Computed values

At the level of a mean-field microkinetic model on rev-vdW-DF2 (worse than guessing on published processes), thermal ALD of Ni2Al3 on Al-terminated Ni2Al3(10-11) from Ni(dmap)2, then Al(C2H5)3 (doses: 10 Pa for 2 s then 100 Pa for 10 s, with 5 s purges, dmap: 1-dimethylamino-2-propoxide) (remark: this model missed its lab check; growth from the precursor alone may be false; the precursor already loosens a ligand as it lands; the model has no sink for the precursor's carbon, so any that stays limits growth; saturation is unsure, as dense layers rebuild the surface; growth, off the film's composition, with solid C favoured; the co-reactant alone keeps depositing its own metal; not yet steady) shows a net Al gain per ALD cycle at a substrate temperature of 300 °C of 0.60 atoms/nm² and a net Ni gain per ALD cycle at a substrate temperature of 300 °C of 1.0 atoms/nm².